[GGA-PBEsol] Al2YLaO6 (space group P4/mmm, No. 123), +1.6% uniaxial strain parallel to [001]: strain energy per atom = 2.375 meV/atom, uniaxial stress σ (positive in tension) = 4.769 GPa
[SevenNet-l3i5 (machine-learned potential)] ZnPdPtCo (space group Pmm2, No. 25), -1% (100) biaxial strain: strain energy per atom = 2.002 meV/atom, average in-plane normal stress (+ tensile, − compressive) = -2.274 GPa
[EAM (force field)] NiCu3 (space group Cmmm), +2.4% biaxial strain in the (100) plane, other dimensions held: strain energy per atom = 13.55 meV/atom, average in-plane normal stress (+ tensile, − compressive) = 7.454 GPa
[PET-OMat-S (machine-learned potential)] ZnHgSeTe (space group P3m1, No. 156), +3% (11-20) biaxial strain: strain energy per atom = 12.35 meV/atom, average in-plane normal stress (+ tensile, − compressive) = 2.148 GPa
[MACE-MPA-0+D3(BJ) (machine-learned potential)] InSc5N6 (space group C2/m, No. 12), -0.8% (001) biaxial strain: strain energy per atom = 2.116 meV/atom, average in-plane normal stress (+ tensile, − compressive) = -3.785 GPa
[PET-OMAD-S (machine-learned potential)] Cd2Sb2O7 (space group Fd-3m), +3% uniaxial strain along [001], other dimensions held: strain energy per atom = 8.438 meV/atom, uniaxial stress σ (positive in tension) = 7.179 GPa
[PET-MAD-S 1.6 (machine-learned potential)] ZrNbPb2O6 (space group P4/mmm, No. 123), under biaxial strain of -4.5% in the (001) plane, other dimensions fixed: strain energy per atom = 87.97 meV/atom, average in-plane normal stress (+ tensile, − compressive) = -26.07 GPa
[PET-OMat-S (machine-learned potential)] PdPtSi2 (space group Pmn2_1, No. 31), -1% (001) biaxial strain: strain energy per atom = 2.348 meV/atom, average in-plane normal stress (+ tensile, − compressive) = -2.381 GPa
[GGA-PBEsol] ZnMgGe2O6 (space group R3, No. 146), +1% (0001) biaxial strain: strain energy per atom = 2.310 meV/atom, average in-plane normal stress (+ tensile, − compressive) = 4.174 GPa
[SevenNet-l3i5 (machine-learned potential)] CdPO3 (space group R3, No. 146), +2.4% uniaxial strain parallel to [0001]: strain energy per atom = 0.764 meV/atom, uniaxial stress σ (positive in tension) = 0.564 GPa
[rev-vdW-DF2] H (space group I4/mmm), -2.4% uniaxial strain along [001]: strain energy per atom = 0.179 meV/atom, uniaxial stress σ (positive in tension) = -0.028 GPa
[DFT-LDA] ZrHfS4, 2D form, uniaxial Δa/a_0 = +3.6%, with a the shortest lattice vector: strain energy per atom = 11.77 meV/atom, uniaxial membrane stress (negative in compression) = 2.735 N/m
[CHGNet 0.3.0+D3(BJ) (machine-learned potential)] NiBr2 (space group R-3m), +2.4% biaxial strain in the (0001) plane, other dimensions held: strain energy per atom = 4.803 meV/atom, average in-plane normal stress (+ tensile, − compressive) = 1.353 GPa
[GGA-PBE] Sn5SSe2Te2 (space group Imm2, No. 44), +2% (100) biaxial strain: strain energy per atom = 4.606 meV/atom, average in-plane normal stress (+ tensile, − compressive) = 1.158 GPa
[CHGNet 0.3.0+D3(BJ) (machine-learned potential)] MgZn5O6 (space group P3m1), +2% biaxial strain in the (0001) plane, other dimensions held: strain energy per atom = 8.474 meV/atom, average in-plane normal stress (+ tensile, − compressive) = 5.403 GPa
[Buckingham (force field)] rutile TiO2, -2% (001) biaxial strain: strain energy per atom = 12.01 meV/atom, average in-plane normal stress (+ tensile, − compressive) = -9.780 GPa
[rigid-ion Morse (force field)] SnGe3O8 (space group C2/m), +1% biaxial strain in the (001) plane: strain energy per atom = 2.831 meV/atom, average in-plane normal stress (+ tensile, − compressive) = 4.504 GPa
[CHGNet 0.3.0 (machine-learned potential)] NbTi5N6 (space group C2/m, No. 12), +3% (001) biaxial strain: strain energy per atom = 15.96 meV/atom, average in-plane normal stress (+ tensile, − compressive) = 8.420 GPa
[r2SCAN+rVV10] K2ClBr (space group R-3m, No. 166), under biaxial strain of -3% in the (0001) plane, other dimensions fixed: strain energy per atom = 9.159 meV/atom, average in-plane normal stress (+ tensile, − compressive) = -1.480 GPa
[CHGNet 0.3.0 (machine-learned potential)] Fe2O3 (space group R-3c), +2% uniaxial strain along [11-20]: strain energy per atom = 1.888 meV/atom, uniaxial stress σ (positive in tension) = 2.971 GPa
[GGA-PBE] GaSb, +3% (001) biaxial strain: strain energy per atom = 11.78 meV/atom, average in-plane normal stress (+ tensile, − compressive) = 2.015 GPa
[optB88-vdW] Sn4As3 (space group R-3m), +3.6% uniaxial strain along [1-100], other dimensions held: strain energy per atom = 9.034 meV/atom, uniaxial stress σ (positive in tension) = 2.665 GPa
[r²SCAN] Sn2Si3C4Ge (space group Cm, No. 8), +3% (001) biaxial strain: strain energy per atom = 24.99 meV/atom, average in-plane normal stress (+ tensile, − compressive) = 8.473 GPa
[PET-OMat-S (machine-learned potential)] marcasite FeS2 (space group Pnnm), +3% biaxial strain in the (001) plane: strain energy per atom = 21.95 meV/atom, average in-plane normal stress (+ tensile, − compressive) = 7.902 GPa
[PBE+D3(BJ)] GaInSeTe (space group R3m, No. 160), under biaxial strain of +2.4% in the (0001) plane, other dimensions fixed: strain energy per atom = 8.504 meV/atom, average in-plane normal stress (+ tensile, − compressive) = 1.886 GPa
[PET-MAD-S 1.6+D3(BJ) (machine-learned potential)] LiOH (space group P4/nmm, No. 129), -2.4% uniaxial strain parallel to [110]: strain energy per atom = 1.247 meV/atom, uniaxial stress σ (positive in tension) = -1.966 GPa
[PET-OMat-S (machine-learned potential)] FeLa2CaO6 (space group R-3, No. 148), -0.5% uniaxial strain parallel to [0001]: strain energy per atom = 0.170 meV/atom, uniaxial stress σ (positive in tension) = -0.833 GPa
[MACE-MPA-0 (machine-learned potential)] SiO2 (space group Pna2_1, No. 33), -1.5% uniaxial strain parallel to [001]: strain energy per atom = 0.645 meV/atom, uniaxial stress σ (positive in tension) = -0.919 GPa
[PET-OMat-S (machine-learned potential)] Sn3GeSi2N8 (space group Pm), -1.5% uniaxial strain along [010]: strain energy per atom = 2.789 meV/atom, uniaxial stress σ (positive in tension) = -4.470 GPa
[PET-OMat-S (machine-learned potential)] BiAl2Ni4Sb (space group Pm, No. 6), uniaxial [001] strain of +1%, laterally clamped: strain energy per atom = 0.688 meV/atom, uniaxial stress σ (positive in tension) = 1.431 GPa
[PET-OMat-S (machine-learned potential)] Al4NiRu (space group I4/mmm, No. 139), -1% (001) biaxial strain: strain energy per atom = 2.780 meV/atom, average in-plane normal stress (+ tensile, − compressive) = -2.748 GPa
[GGA-PBE] CsLaNb2O7 (space group P4/mmm), +1% uniaxial strain along [100]: strain energy per atom = 0.890 meV/atom, uniaxial stress σ (positive in tension) = 1.944 GPa